H_i in a-In-Ga-Zn-O (In:Ga:Zn = 2:1:1), site average | HISS (remark: a learned potential made the glass; leaves out levels buried in the valence band, so may be too shallow) | filled H KS level vs. CBM, -1 charge state -2.67 eV
H_i in a-In-Ga-Zn-O (In:Ga:Zn = 1:2:1), site average | DD-PBE0 (remark: a learned potential made the glass; leaves out levels buried in the valence band, so may be too shallow) | filled H KS level vs. CBM, -1 charge state -3.34 eV
H interstitial in amorphous In-Ga-O (In:Ga = 1:5), averaged over 12 sites surrounded by 1 Ga | HSE06 hybrid DFT (remark: a learned potential made the glass; probably too shallow; leaves out levels buried in the valence band) | filled H KS level vs. CBM, -1 charge state -2.75 eV